Computed values

crystal	case	method	remark	result
amorphous InGaZnO4 generated with a cooling rate of 270 K/ps	O atom (neighbours Zn at 1.88 Å (which has 4 O), In at 2.15 Å (5 O), In at 2.21 Å (6 O), In at 2.49 Å (6 O)), defect-free, melt-quenched sample 4, broadened by 1 eV, energy scale aligned to the experimental peak of ZnO	LAK with a full core hole on r2SCAN geometries	such values missed their lab check; a learned potential made the glass	onset of the O K-edge absorption (where the cross-section reaches 0.25 Mb) 531.67 eV; centroid of the O K-edge absorption (over 528 to 548 eV) 538.01 eV; peak energy of the O K-edge absorption (1st of 4 peaks) 533.3 eV; peak energy of the O K-edge absorption (2nd of 4 peaks) 536.1 eV; peak energy of the O K-edge absorption (3rd of 4 peaks) 538.9 eV; peak energy of the O K-edge absorption (4th of 4 peaks) 543.4 eV
[1-10]-axis Σ11 (113) symmetric tilt CSL boundary in Cu (fcc)	-	r2SCAN	-	radius of the largest interstitial hole, to the nearest nucleus 1.92 Å